Computed values

Na2Ca2Br3Cl3 in R3, No. 146 by DFT-r2SCAN -> ρ_calc 2.72 g/cm³, E_hull (compound itself excluded from the hull) 15 meV/atom, cohesive energy 3.71 eV per atom
YRe2 in P63/mmc by DFT-r2SCAN -> ρ_calc 13.75 g/cm³, E_hull (compound itself excluded from the hull) -174 meV/atom, cohesive energy 6.63 eV per atom, D(EF) 0.71 per eV per atom
TaV4Ru3 in Im-3m, No. 229 by r2SCAN+rVV10 -> ρ_calc 10.44 g/cm³, cohesive energy 6.33 eV per atom, D(EF) 0.72 per eV per atom
ScZr in Pm-3m, No. 221 by DFT-r2SCAN -> ρ_calc 4.78 g/cm³, E_hull (compound itself excluded from the hull) 193 meV/atom, cohesive energy 4.67 eV per atom, D(EF) 2.24 per eV per atom
orthorhombic perovskite magnesium titanium trioxide by r2SCAN+U -> ρ_calc 4.05 g/cm³ [lab value: MgTiO3 (geikielite, R-3): density = 3.895 g/cm³ (299 K, X-ray cell volume)]
Na7Pd3As2 in P-3m1, No. 164 by DFT-r2SCAN -> ρ_calc 3.32 g/cm³, E_hull (compound itself excluded from the hull) 61 meV/atom, cohesive energy 2.50 eV per atom, D(EF) 0.30 per eV per atom
Li8Ca3MgF16 in Pmm2, No. 25 by DFT-r2SCAN -> ρ_calc 2.91 g/cm³, E_hull (compound itself excluded from the hull) 28 meV/atom, cohesive energy 4.80 eV per atom
AgI in P3m1 by DFT-r2SCAN -> ρ_calc 5.96 g/cm³, E_hull (compound itself excluded from the hull) 40 meV/atom, cohesive energy 2.33 eV per atom [lab value: AgI (phase not stated): cohesive energy = 108.3 kcal/mol (experimental atomization energy per formula unit); AgI (β, wurtzite, P63mc): density = 5.67 g/cm³]
strontium chloride fluoride (SrClF) in Pnma, No. 62 by DFT-r2SCAN -> ρ_calc 4.03 g/cm³, E_hull (compound itself excluded from the hull) 40 meV/atom, cohesive energy 4.89 eV per atom
MgInF3 in Pm-3m by DFT-r2SCAN -> ρ_calc 4.82 g/cm³, E_hull (compound itself excluded from the hull) 95 meV/atom, cohesive energy 4.30 eV per atom
LiTi2Zn2Al in P4/mmm, No. 123 by DFT-r2SCAN -> ρ_calc 4.76 g/cm³, E_hull (compound itself excluded from the hull) 30 meV/atom, cohesive energy 3.19 eV per atom, D(EF) 0.36 per eV per atom
Zn3SiO5 in R3m, No. 160 by DFT-r2SCAN -> ρ_calc 4.46 g/cm³, E_hull (compound itself excluded from the hull) 152 meV/atom, cohesive energy 4.56 eV per atom
Zr5Ir3C in P63/mcm, No. 193 by DFT-r2SCAN -> ρ_calc 11.05 g/cm³, E_hull (compound itself excluded from the hull) 78 meV/atom, cohesive energy 7.22 eV per atom, D(EF) 0.90 per eV per atom
YBi2O4Cl in P4/mmm by DFT-r2SCAN -> ρ_calc 7.52 g/cm³, E_hull (compound itself excluded from the hull) -78 meV/atom, cohesive energy 4.90 eV per atom
Hf2NiP in Amm2, No. 38 by DFT-PBEsol -> ρ_calc 11.77 g/cm³, D(EF) 0.61 per eV per atom
KYZnTe3 in Cmcm by r2SCAN+rVV10 -> ρ_calc 4.92 g/cm³, E_hull (compound itself excluded from the hull) 15 meV/atom, cohesive energy 3.68 eV per atom
Th2(CN2)N2 in P63/mmc, No. 194 by DFT-r2SCAN -> ρ_calc 7.69 g/cm³, cohesive energy 6.99 eV per atom
Ba2SrWO6 in C2/m, No. 12 by DFT-r2SCAN -> ρ_calc 6.73 g/cm³, E_hull (compound itself excluded from the hull) -37 meV/atom, cohesive energy 6.08 eV per atom
Lu4C3 in I-43d, No. 220 by DFT-r2SCAN -> ρ_calc 11.16 g/cm³, E_hull (compound itself excluded from the hull) -8 meV/atom, cohesive energy 6.24 eV per atom
La2AcCd in P4/mmm by r2SCAN+rVV10 -> ρ_calc 7.62 g/cm³, cohesive energy 3.53 eV per atom, D(EF) 1.18 per eV per atom
TiGeO4 in Cmmm, No. 65 by DFT-r2SCAN -> ρ_calc 5.17 g/cm³, E_hull (compound itself excluded from the hull) 15 meV/atom, cohesive energy 5.88 eV per atom
KLuF4 in Cmcm by r2SCAN+rVV10 -> ρ_calc 4.33 g/cm³, E_hull (compound itself excluded from the hull) 92 meV/atom, cohesive energy 5.43 eV per atom [lab value: KLuF4 (phase not stated): density = 5.2 g/cm³]
Fe2CuGe in F-43m, No. 216 by DFT-r2SCAN -> ρ_calc 8.38 g/cm³, E_hull (compound itself excluded from the hull) 124 meV/atom, cohesive energy 4.20 eV per atom, D(EF) 0.50 per eV per atom
lithium zinc vanadate (LiZnVO4) in Ima2, No. 46 by DFT-r2SCAN -> ρ_calc 4.33 g/cm³, E_hull (compound itself excluded from the hull) 109 meV/atom, cohesive energy 4.94 eV per atom [lab value: LiZnVO4 (spinel, Fd-3m): density = 4.34 g/cm³ (high-pressure spinel form, X-ray density)]